Calculations on Bi1 Ga2 O6 Y1 (space group R3) with PW91 (remark: doubtful: it includes the strain energy of another functional's geometry) yield a formation energy of -2.07 eV per atom.

With PET-MAD-S 1.6 (machine-learned potential), we obtain for C2 Ge1 Pb1 (space group P3m1) a formation energy of 1.06 eV per atom.

With PBEsol, we obtain for Ag2 Al1 As1 Ru2 (space group P4mm) a formation energy of 0.03 eV per atom.

With PBEsol, we obtain for zinc-blende indium bismuthide a formation energy of 0.05 eV per atom.

With PBEsol, we obtain for Fe1 Mn1 Ni2 (space group Pmmm) a formation energy of -0.04 eV per atom.

Calculations on BaCaHf2O6 (space group P4/mmm) with PBEsol yield a formation energy of -3.42 eV per atom.

Calculations on TiCrBi (space group P-62m) with PBE (remark: doubtful) yield a formation energy of 0.26 eV per atom.

With LDA, we obtain for Ni1 Pt1 Si2 (space group P4mm) a formation energy of -0.56 eV per atom.